Calculated properties

| Crystal | Space group | Method | Result |
|---|---|---|---|
| Zr3Ni3Sb4 | I-43d | DFT-r2SCAN | calculated density 8.27 g/cm3; signed distance to the hull of all other phases (positive above) 17 meV/atom; atomization energy per atom 4.82 eV/atom |
| YInO3 | R-3 | DFT-r2SCAN | calculated density 6.13 g/cm3; signed distance to the hull of all other phases (positive above) 53 meV/atom; atomization energy per atom 5.82 eV/atom |
| Sr3Zn2As4 | C2/m | DFT-r2SCAN | calculated bandgap 0.00 eV |
| CaMgO2 | R-3m | DFT-r2SCAN | static ε_r 12.8 |
| delafossite CuAlO2 | R-3m | an optimally tuned hybrid with spin-orbit coupling | calculated bandgap 3.97 eV |
| La3Sn4 | Cmcm | r²SCAN+rVV10 | ΔE_f -0.89 eV/atom |
| BiIrSe | P213 | DFT-HSE06 | calculated bandgap 1.18 eV |
| Pt3Bi2Se2 | I213 | Meep, on r²SCAN | contrast for dense lines and spaces on the mask 94.8 %; best focus (BF) difference between two pitches on the photomask 8.3 nm |
| Ti2WGa | P4/mmm | Eliashberg theory (on r²SCAN's linear response, with PBEsol's spin-orbit correction) | twice the first moment of the Eliashberg function α²F(ω) 207 meV²; ω_log (r2SCAN, with any SOC correction) 19.4 meV |
| IrIn | Pm-3m | DFT-r2SCAN | ΔE_f -0.12 eV/atom |
| Cu2AlS3 | Cc | DFT-r2SCAN | cutoff MFP giving half of the total lattice thermal conductivity at 300 K by the BTE with the r2SCAN meta-GGA 186.7 nm; relative weight of four-phonon processes in the scattering of heat-conducting phonons at 300 K (r2SCAN Boltzmann transport) 13.3 % |
| L21 Ru2FeSi | - | Meep, on r²SCAN | WGP extinction ratio at 365 nm 34.8 dB; WGP transmission T (λ = 365 nm) 67 % |
| CsZn4P3 | P4/mmm | strained cells' stresses (r²SCAN+rVV10) | longitudinal modulus used as AMSET input 88 GPa |
| Li3YSb2 | P-3m1 | DFT-r2SCAN | volume 21.4 Å^3/atom |
| zircon ThGeO4 | - | derived from AMSET without the carriers' screening of phonons (r²SCAN's bands fitted to HSE06's, with spin-orbit coupling), and from the phonons' Boltzmann equation (r²SCAN) | peak n-type ZT at 900 K with the lattice thermal conductivity scaled from 300 K 0.0463 |
| Y3AlO6 | Cmc21 | r²SCAN0 | volume 12.9 Å^3/atom |